Within r2SCAN ΔSCF on r2SCAN+rVV10 geometries, a surface O atom (bonded to H and Zn, and to In of the adsorbate; donating an H bond to O; 0.6 Å above the adsorbate-free surface's top heavy atom) beside the adsorbed product of the step O-InEt2* + H2O → O-InEt(OH)* + C2H6 (earlier: InEt3 binds at O-H and loses Et as C2H6) on (0001) face of wurtzite-structure ZnO after hydroxylation, carrying 5.6 OH bridges per nm² (coverage 0.92 per nm²) (remark: its lab check passed, but had no case like this; the slab has an unscreened polarization field; the product may have lower forms) is found to have a final-state (screening) part of the O 1s shift (relative to the substrate's own line) of 1.00 eV.